DFT results

| compound | method | remark | bond cleavage energy at 0 K [eV] |
|---|---|---|---|
| gas-phase dissociation Ge(allyl)Me3 → Ge(allyl)Me2 + CH3 | B2GP-PLYP-D3(BJ)//ωB97X-D3(BJ) | not checked against measurements | 3.37 |